First-principles data

With harmonic transition-state theory on rev-vdW-DF2, we obtain for dissociation of adsorbed SiH3CH3 into adsorbed CH3 and SiH3 on the Si-terminated (111) surface of C54 TiSi2 carrying 10.3 Cl atoms per nm² (surface cell area 1.36 nm²) (remark: this method missed its lab check on clean surfaces' barriers; the surface itself rearranges; the layer rearranges into a lower form than its reference; the layer has a lower arrangement that the search missed; the barrier may be too high, as the path starts above the reactants' lowest state; counts from the reactant's rearranged layer; the top may be too high, as its layer is in a higher form than the reactant's; may include a further rebuilding of the surface) a log10 of the rate constant of the forward reaction in s⁻¹ at 200 °C of -18.4, a log10 of the rate constant of the forward reaction in s⁻¹ at 300 °C of -13.4 and a log10 of the rate constant of the forward reaction in s⁻¹ at 400 °C of -9.9.

Calculations on an O atom (bonded to 1 H at 0.98 Å, 1 Zn at 2.00 Å and 2 In at 2.11 to 2.50 Å; bonded to the added H; 6.6 Å into the amorphous In3GaZn2O8 from the other interface) at W on In's site with added H (charge +4; 7.1 Å into the amorphous In3GaZn2O8 from the interface) in a stack of a-Al2O3/a-In3GaZn2O8 stack with HSE06 (remark: one small model of the interface; includes a wider rearrangement of the stack) yield a q_IAO(O) in the ground state of -0.85 e.

Calculations on the Si_Sn defect in rutile tin dioxide (defect charge 0, point group D2h) with r²SCAN yield a ⟨d(Si–O)⟩ over 6 O neighbors of the defect Si of 1.857 Å and a net spin magnetic moment of 0 μ_B.

Calculations on La on Zr's site next to P on Si's site in ZrSiO4 (space group I41/amd) (in its lowest form at each charge) with HSEsol (remark: the supercell may bias an open shell's anisotropy; not checked against measurements) yield a dE_f/dε_∥ ((001) biaxial strain, tension positive, charge state +1, EF = E_VBM) of -312 meV/%, a minimum ∂E_form/∂ε over orientations, uniaxial tension along [100] with lateral relaxation, charge state +1, Fermi level at Ev of -165 meV/% and a max. dE_f/dε over orientations (uniaxial stress ∥ [100], tensile ε > 0, q = +1, EF = E_VBM) of -130 meV/%.

With r2SCAN+rVV10, we obtain for P21/c Hf0.25Zr0.75O2 with 6.25% of the cations replaced by Al, charge-balanced by O vacancies at 1.56% site concentration (unstressed, disorder represented by a single Zr23Hf7Al2O63 quasirandom cell) an average transverse effective charge Z*T of Al of 3.34 e, an average transverse effective charge Z*T of Zr of 5.21 e, an average transverse effective charge Z*T of Hf of 5.17 e and an average transverse effective charge Z*T of O of -2.58 e.

Calculations on the Zr-Cl pair (Zr on Cu's site and Cl on Cu's site) in Cu (space group Fm-3m) (108-site supercell, 4.00 Å apart, on lattice sites 3.57 Å apart, sharing no host neighbours) with RPBE on rescaled r2SCAN geometries (remark: the same calculation in r2SCAN missed its lab check on indium's pairs in Cu and Ag) yield a binding energy (positive for attraction) of -0.126 eV.

With BEEF-vdW on rev-vdW-DF2 geometries, we obtain for an ordered monolayer of the sulfonic acid C4H10O3S (R-SO3H → RSO3* + ½ H2, R = butyl) on (111) face of bare iridium (remark: this kind of calculation missed its lab check) a molecular areal density of lowest energy per molecule (candidates 3.93, 4.49 and 5.24) of 3.93 molecules/nm².

Calculations on an O atom (bonded to 2 In and 2 Ga at 1.86 to 2.20 Å) in amorphous In-Ga-Zn oxide (In:Ga:Zn = 3:1:1) (defect-free, quenched sample 5) with r²SCAN (remark: such values missed their lab check; a learned potential made the glass; the sign means little, as η is near 1) yield an oxygen-17 quadrupolar coupling C_Q of -1.74 MHz and an asymmetry parameter of the nuclear quadrupole interaction of 0.94.

With PBEsol ΔSCF on r2SCAN+rVV10 geometries, we obtain for an O atom (in a molecule with no bond to the surface; bonded to C; one of 3 alike) of intact adsorbed tricarbonyl(2,3-dimethylbutadiene)ruthenium on OH-terminated amorphous Al2O3 (7.2 OH nm⁻²) (adsorbate coverage of 0.90 per nm²) (remark: its lab check passed, but had no case like this; one small patch, and a learned potential made the glass; the surface is metastable, as it has a lower form) an O 1s core-level binding energy (CLBE, from the surface's pre-adsorption vacuum level, aligned to one measured peak) of 538.96 eV and a ΔBE(O 1s) vs. the substrate peak of 2.92 eV.

With r²SCAN, we obtain for an O atom (bonded to 4 Zn; 3.08 Å from the defect) at interstitial H (charge -1; as a hydroxyl; nearest metals Zn at 2.3 Å, Zn at 2.4 Å, Zn at 2.5 Å, In at 2.9 Å and Zn at 2.9 Å) in amorphous InGaZnO_x (In/Ga/Zn molar ratio 5/1/6) (remark: not checked against measurements; a learned potential made the glass; it may ionize in a larger cell; metals trap two of the electrons, and in HSE06 such forms are almost never as stable as charge +1; includes a lasting rearrangement of the glass; without the cell's charged background, about 0.2 eV higher per unit of positive charge; with the core hole its sign may differ) a ΔEB(O 1s, initial state) with respect to the pristine-film O average of 0.13 eV and an O 1s binding energy shift without final-state effects, relative to the same atom in the absence of the defect of -0.52 eV.

With binary-encounter-Bethe (BEB) theory on G0W0 levels//ωB97X-D3(BJ), we obtain for gaseous AlHPh (name: hydrido(phenyl)aluminium) (remark: not checked against measurements) an electron energy E_max at peak ionization cross section of 65 eV.

Calculations on the dissociation of adsorbed CH3CH(CH3)NCHCHNC(CH3)CH3 into adsorbed CH3CH(CH3)NCHCHNC(CH2)CH3 and H on Ni/Si-terminated NiSi(010) (b < a < c setting) with rev-vdW-DF2 (remark: not checked against measurements) yield a ΔrE for separately adsorbed species of -0.30 eV.

With HSE06, we obtain for Nb on Zr's site next to interstitial F in monoclinic ZrO2 (space group P21/c) (charge -2, spin 1, about C1 symmetry, nucleus: F with 3 Zr at 2.20 to 2.40 Å and 5 O at 2.30 to 2.53 Å, part of the defect, 3.28 Å from the atom with the most spin) a net spin within the atom's Voronoi cell of 0.007 electrons and a p contribution to the site's PAW-sphere spin magnetisation of 0.001 electrons.

Calculations on the polar Pca2₁ phase of ZrO2 with 6.25 cat.% Lu and compensating vacancies on 1.56% of O sites ((001)-oriented film at -2% epitaxial strain, biaxial, one Zr30Lu2O63 special quasirandom structure, uniform switching in which polar layers become spacers and vice versa) with PBEsol (remark: the same calculation in r2SCAN+rVV10 missed its lab check; real films switch at far lower fields) yield an intrinsic coercive field from max. dE/dP along the path, forward switching of 8.2 MV/cm and a theoretical intrinsic coercivity from the steepest slope of the polarization-reversal path, backward of 6.2 MV/cm.

Calculations on the band of the O-H stretch of hydrogen-bonded OH bonded to Ga (one mode per cell) at the reacting site after the step O-H* + O-AlMe2* → (O)2AlMe* + CH4 (earlier: AlMe3 monomer binds at O-H and loses Me as CH4) on a-InGaZnO4 (6.9 OH/nm²) (cell area 1.2 nm²) with r2SCAN+rVV10 (remark: one small patch, and a learned potential made the glass; noisy force constants; the product may have lower forms) yield a longitudinal Cartesian force constant between the bonded atoms of 46.7 eV/Å².

With HSE06 on r2SCAN+rVV10 geometries, we obtain for Cl-substituted 2H-MoS2 (P63/mmc, 2.08% of S replaced, N_Cl = 7.7×10²⁰ cm⁻³) (bulk layered host, neutral dopants in periodic supercell geometry, lattice held at undoped r2SCAN+rVV10 values, site sym. m, w/o SOC) (remark: not checked against measurements; another form is close in energy, and other methods may prefer it; one dopant per cell can't show mixed charge states) a host-band free-carrier density normalised to the dopant density of 0.00.

With r²SCAN, we obtain for the (110) facet of tetragonal vanadium trialuminide (space group I4/mmm) (tI8 D0_22, 15.9 Å non-symmetric slab relaxed in 1×1, planes at the cut 1.32 Å apart, Al top layer on one side, V,Al top layer on the other) (remark: r2SCAN probably overstates the clean faces' magnetism) an E_vac − EF (on the side cut with Al outermost) of 3.9 eV and an E_vac − EF (on the side cut with V and Al outermost) of 4.6 eV.

With optB88-vdW//rev-vdW-DF2, we obtain for the reaction NbCp(CO)4(g) + 10/3 SiH2I2(g) → NbSi2(s) + 5/3 CH3CCH(g) + 4/3 SiI2(g) + 4 CO(g) + 1/2 H2(g) + 4 HI(g) (remark: this method missed its lab check, putting depositions too far uphill) a ΔE_rxn (electronic) of 8.78 eV, a free energy change of the reaction at 200 °C, 1 bar of each gas of 3.45 eV, a free energy change of the reaction at 300 °C, 1 bar of each gas of 2.44 eV and a free energy change of the reaction at 400 °C, 1 bar of each gas of 1.43 eV.

With r²SCAN, we obtain for Zn and Sn co-doped wurtzite GaN (8.33% and 8.33% of cation sites, respectively) (σ = 0, Ga40Zn4Sn4N48 SQS (one configuration), lowest path found for P reversal of 48 f.u., no constraint on the path) (remark: not checked against measurements) a switching barrier Eb of 108.5 meV per formula unit.

Calculations on SiC (space group P63mc) (wurtzite structure, in tension along [2-1-10], other stresses relaxed) with r²SCAN yield a transverse strain perpendicular to the loading direction and to [0001] at 30% tensile strain of -7.0 %, a transverse strain perpendicular to the loading direction and to [0001] at 32.5% tensile strain of -8.1 % and a transverse strain perpendicular to the loading direction and to [0001] at 35% tensile strain of -9.3 %.

Calculations on the band of the rock of NH2 bonded to two Si (one mode per cell) at the reacting site after the step N-H* + MoCl5 → N-MoCl4* + HCl on β-Si3N4(0001) with surface densities of 6.0 nm⁻² for NH2 and 6.0 nm⁻² for NH (cell area 1.5 nm²) with PBEsol (remark: not checked against measurements; other bonds also changed, which the equation doesn't show; the product may have lower forms; less sure, as it couples to atoms that were held) yield an integrated IR absorption intensity per cell, polarised along the surface normal of 7.2 km/mol.

With r2SCAN+rVV10 with HSE06 band edges, we obtain for interstitial Fe in In4AsP3 (space group P-43m) (an ordered alloy) (remark: a lower state may be missing; unreliable, as a larger cell changes the relaxation energy greatly) a Franck–Condon shift for electron capture at charge +2 of 0.24 eV and an average vibrational quantum for electron capture by a centre of charge +2 of 15 meV.

With r²SCAN, we obtain for Mo substituted at Al sites of the NiAl(110)/wurtzite AlN(000-1) coincidence interface, N-terminated on the AlN side (lowest-energy site, one solute atom per 0.93 nm², 8:11 surface unit cell match, twist angle 12.4°, AlN strain 3.7% and -2.7%) (remark: an idealized interface, with no sites tried inside the AlN) a nearest Ni neighbour distance from the Mo solute of 2.36 Å, a nearest Al neighbour distance from the Mo solute of 2.80 Å and a V_Voronoi of the Mo solute of 12.1 Å3.

With r2SCAN-D4/SMD//B3LYP-D4, we obtain for the Ge–O bond-breaking reaction Ge(OH)3-OSiH3 + F⁻ in water (SiGe oxide cluster model) (2 additional explicit H₂O, etchant at 1 mol L⁻¹, associative reaction path) (remark: this method missed its lab check; the change with temperature is unreliable) a per-bond log10 TST rate (rate in s⁻¹) for 1 M etchant at T = 80 °C of 5.7.